First-principles data

Crystal; System; Theory; Remark; Result
dissociation of MoF6* into MoF5* and F* on Si-terminated hexagonal MoSi2(10-11); -; rev-vdW-DF2; "this method puts whole depositions too far uphill; the surface itself rearranges"; reaction energy relative to isolated adsorbed species, without coadsorbate interactions -0.92 eV
the reaction Al(CH3CH(CH2)CH3)2F* → Al(CH3CH(CH2)CH3)2* + F* on Al/Rh-terminated RhAl(110); -; RPBE//rev-vdW-DF2; this method puts whole depositions too far uphill; reaction energy relative to isolated adsorbed species, without coadsorbate interactions 0.50 eV
amorphous SiO2 with 4.1 OH per nm², carrying the product of O-H* + MoCp2H2 → O-MoH(C5H5)2* + H2; reaction MoH(C5H5)2* + H2 → MoH2(C5H5)2* + H* (with that H on an atom that held the fragment), surface cell area 1.45 nm²; r²SCAN+rVV10; "not checked against measurements; a product has no bond to the surface, and might desorb; one patch of a glass that a learned potential made; other bonds change too; the precursor's own reaction is doubtful; the slab has a lower form"; reaction energy from the separated reactants to the adsorbed products -0.31 eV
Si(100)(2×1)-F, one F atop each dimer atom; "etch step (*Ge)2(*SiF)SiF + F2(g) → (*Ge)2SiF2 + *SiF2 (F2 breaking the Si-Si dimer bond; Ge in place of two of the site's Si neighbours), 1.18 nm² supercell"; RPBE//r²SCAN+rVV10; not checked against measurements; ΔE_rxn (separated reactants → product) -7.26 eV
Co(PF3)4* → Co(PF3)3* + PF3* on Co/Si-terminated CoSi(100); -; RPBE//rev-vdW-DF2; this method puts whole depositions too far uphill; reaction energy relative to isolated adsorbed species, without coadsorbate interactions -1.92 eV
dissociation of adsorbed RuH(PF3) into adsorbed RuH and PF3 on the Al-terminated RuAl(100) surface; -; RPBE//rev-vdW-DF2; "this method puts whole depositions too far uphill; an adsorbate has partly split"; reaction energy relative to isolated adsorbed species, without coadsorbate interactions 0.42 eV
AlN(0001), with NH2 on three in four of the top Al atoms and NH3 on the rest; reaction N-H* + Ru(PhEt)(Et-chd) → N-Ru(PhEt)(Et-chd·H)* (Ru(PhEt)(Et-chd) = (1-ethyl-1,4-cyclohexadiene)(ethylbenzene)ruthenium), 1.00 nm² cell; HSE06-D3(BJ)//r²SCAN+rVV10; "not checked against measurements; includes a surface proton's move; the polar slab has an unscreened field"; reaction energy from the separated reactants to the adsorbed products 1.64 eV
amorphous Al2O3 with 7.2 OH/nm²; "reaction [C4H10O3Si]H* + MoO2Cl2 → [C4H10O3Si]MoO2Cl* + HCl at a full inhibitor layer of butyltrihydroxysilane (bound by Si(nBu)(OH)3 + OH* → SiC4H11O3* + H2O; 3.6 per nm²), surface cell area 1.11 nm²"; ωB97M-V//r²SCAN+rVV10; "not checked against measurements; one patch of a glass that a learned potential made; the slab has a lower form"; reaction energy including product desorption, relative to the separated reactants -0.40 eV
the reaction CH3F* → CH3* + F* on Si-terminated tetragonal WSi2(112); -; optB88-vdW//rev-vdW-DF2; not checked against measurements; reaction energy relative to isolated adsorbed species, without coadsorbate interactions -3.11 eV
bare Ru(0001); "reaction RuO4 → RuO3* + O* at a full inhibitor layer of ethanethiol (bound by EtSH → C2H5S* + ½ H2; 6.3 per nm²), 1.57 nm² cell"; optB88-vdW//r²SCAN+rVV10; "not checked against measurements; the inhibitors move aside, over an unknown barrier"; reaction energy from the separated reactants to the adsorbed products -2.41 eV
decomposition of surface-bound CH2CH to CH2* and CH* on Ru/Si-terminated CsCl-type RuSi (110); -; r²SCAN+rVV10//rev-vdW-DF2; not checked against measurements; reaction energy relative to isolated adsorbed species, without coadsorbate interactions 0.94 eV
IrAl(110), Al/Ir-terminated: cyclo[C(CCH)CCHCHCH]* → cyclo[C(CC)CCHCHCH]* + H*; -; optB88-vdW//rev-vdW-DF2; not checked against measurements; reaction energy relative to isolated adsorbed species, without coadsorbate interactions 0.39 eV
dissociation of adsorbed CH2OH into adsorbed HCHO and H on the N/Ti-terminated TiN(100) surface; -; rev-vdW-DF2; not checked against measurements; reaction energy relative to isolated adsorbed species, without coadsorbate interactions 0.10 eV
reaction hfac* + O* → CF3C(O)CC(CF3)O* + OH* on Ir(211); hfac: hexafluoroacetylacetonate; r²SCAN+rVV10//rev-vdW-DF2; not checked against measurements; reaction energy relative to isolated adsorbed species, without coadsorbate interactions 0.01 eV
C2H4* + O* -> CH2CH* + OH* on Mo (321); -; rev-vdW-DF2; not checked against measurements; reaction energy relative to isolated adsorbed species, without coadsorbate interactions 0.30 eV
amorphous HfO2 with 6.7 OH per nm²; "reaction [C6H6N]* + Ru(tmm)(CO)3 → [C6H6N]Ru(tmm)(CO)2* + CO (Ru(tmm)(CO)3 = tricarbonyl(trimethylenemethane)ruthenium) at a full inhibitor layer of aniline (bound by aniline + OH* → C6H6N* + H2O; 4.2 per nm²), less one molecule per cell,, 1.19 nm² cell"; HSE06-D3(BJ)//r²SCAN+rVV10; "not checked against measurements; one patch of a glass that a learned potential made"; "reaction energy from the separated reactants to the adsorbed products 1.14 eV; reaction energy including product desorption, relative to the separated reactants 1.28 eV"